Within LC-ωPBE, a Si dangling bond (backed by three Si, a centre of the Pb family) near the interface of SiO2 on strained Si0.75Ge0.25(110), lattice-matched in-plane to Si (0.7 Å into the Si0.75Ge0.25 from interface 2, total charge 0, reaction: Si• + HF → Si-F + H) (remark: one path at one site in one model; the released atom ends up bonded, not free; not checked against measurements) is found to have a forward activation energy of 1.16 eV, an activation energy of the reverse reaction of 1.25 eV and an energy of reaction (final minus initial state) of -0.08 eV.

Within HSE, V_O near the SiO2/Si(110) interface (5.0 Å into the amorphous SiO2 from interface 1, total charge 0, reaction: Si-Si + H2 → Si-H + H-Si) (remark: one path at one site in one model; not checked against measurements) is found to have a forward activation energy of 2.05 eV, an activation energy of the reverse reaction of 2.62 eV and an energy of reaction (final minus initial state) of -0.58 eV.